{"formula": "trigonal Pt₂Bi₃Te", "sg": "P3̄, #147", "case": "Pd atom occupying a Pt lattice site (next to 6 Bi), 1 in every 12 substituted", "xc": "rev-vdW-DF2", "remark": "doubtful: it includes the strain energy of another functional's geometry", "energy of substitution [eV]": 0.20}
{"formula": "tetragonal In₂Ga₅Sb₇", "sg": "I4̄m2, #119", "case": "Cd atom occupying a Ga lattice site (site 1 of 3), 1 in every 10 substituted", "xc": "SOGGA", "energy of substitution [eV]": 0.56}
{"formula": "trigonal ZrNbAlC", "sg": "P3̄m1, #164", "case": "Si atom occupying an Al lattice site, 1 in every 8 substituted", "xc": "r2SCAN+SOC", "energy of substitution [eV]": -0.18}
{"formula": "orthorhombic Ga₇AlSb₈", "sg": "Amm2, #38", "case": "Ge atom occupying a Ga lattice site (site 3 of 4), 1 in every 14 substituted", "xc": "DFT-PBEsol", "remark": "doubtful", "energy of substitution [eV]": 0.70}
{"formula": "tetragonal NaLi₂CrO₄", "sg": "I4̄2m, #121", "case": "Mg atom occupying a Na lattice site, 1 in every 4 substituted", "xc": "DFT-r2SCAN", "remark": "doubtful", "energy of substitution [eV]": -1.13}
{"formula": "monoclinic YCrO₄F", "sg": "C2/m, #12", "case": "S atom occupying an O lattice site (site 1 of 3), 1 in every 16 substituted", "xc": "r2SCAN+rVV10", "energy of substitution [eV]": 2.80}
{"formula": "monoclinic In₇As₅Sb₂", "sg": "C2/m, #12", "case": "Se atom occupying a Sb lattice site, 1 in every 4 substituted", "xc": "r2SCAN-L", "remark": "doubtful: it includes the strain energy of another functional's geometry", "energy of substitution [eV]": -1.41}
{"formula": "trigonal NbW₃S₇Se", "sg": "P3m1, #156", "case": "I atom occupying a Se lattice site, 1 in every 4 substituted", "xc": "PET-MAD-S 1.6 (machine-learned potential)", "remark": "doubtful: it includes the strain energy of another functional's geometry", "energy of substitution [eV]": 0.52}
{"formula": "tetragonal Mg₄CuGa", "sg": "I422, #97", "case": "In atom occupying a Mg lattice site, 1 in every 16 substituted", "xc": "TM", "remark": "doubtful: it includes the strain energy of another functional's geometry", "energy of substitution [eV]": -0.15}
{"formula": "tetragonal Mg₂YPd₅", "sg": "I4/mmm, #139", "case": "Zn atom occupying a Mg lattice site, 1 in every 8 substituted", "xc": "r2SCAN+rVV10", "remark": "doubtful: it includes the strain energy of another functional's geometry", "energy of substitution [eV]": 0.09}
{"formula": "delta-tungsten mononitride", "sg": "P6̄m2, #187", "case": "Cd atom occupying a W lattice site, 1 in every 18 substituted", "xc": "DFT-r2SCAN", "energy of substitution [eV]": 0.40}
{"formula": "Tl2Pt2O7", "sg": "Fd-3m", "case": "Ge substituting for Tl, 1 in 8", "xc": "r2SCAN+SOC", "remark": "doubtful: it includes the strain energy of another functional's geometry", "energy of substitution [eV]": -0.34}
{"formula": "tetragonal Pb₇SnS₈", "sg": "I4/mmm, #139", "case": "Sb atom occupying a Pb lattice site (site 1 of 2), 1 in every 14 substituted", "xc": "DFT-r2SCAN", "remark": "doubtful", "energy of substitution [eV]": 1.58}
{"formula": "trigonal CdZn₅S₂Se₄", "sg": "P3m1, #156", "case": "P atom occupying a Se lattice site (site 1 of 4), 1 in every 12 substituted", "xc": "SG4", "energy of substitution [eV]": 1.91}
{"formula": "BaMgBiF", "sg": "P4/nmm", "case": "S substituting for F, 1 in 8", "xc": "SevenNet-l3i5 (machine-learned potential)", "energy of substitution [eV]": 2.86}
{"formula": "h-gallium telluride", "case": "Cd atom occupying a Te lattice site, 1 in every 16 substituted", "xc": "rVV10", "energy of substitution [eV]": 1.84}